- freestanding (111)-oriented ZrO₂ thin film 5 cation layers thick, cut from the ferroelectric orthorhombic Pca2_1 phase, polar axis along c, 2 O replaced by NH on each surface per 46 Å² cell: one-shot HSE06 on r²SCAN+rVV10 orbitals and geometries (remark: not checked against measurements) E_rel of the parent crystal (reference: bulk monoclinic P21/c) 62.4 meV per cation
- freestanding (001)-oriented Hf₀.₅Zr₀.₅O₂ thin film 8 cation layers thick, cut from the ferroelectric orthorhombic Pca2_1 phase, polar axis: c, ordering: alternate Hf and Zr planes, adsorbates: none, face labels: by as-cut polarization: r²SCAN+rVV10 (remark: not checked against measurements) E_rel of the parent crystal (reference: bulk monoclinic P21/c) 39.3 meV per cation
- freestanding (001)-oriented HfO₂ thin film 6 cation layers thick, cut from the ferroelectric orthorhombic Pca2_1 phase, bulk P ∥ c, 4 H₂O/face taken up in a 26 Å² cell, P+ and P− faces as cut: HSE06 on r²SCAN+rVV10 geometries (remark: not checked against measurements) E_rel of the parent crystal (reference: bulk monoclinic P21/c) 72.4 meV per cation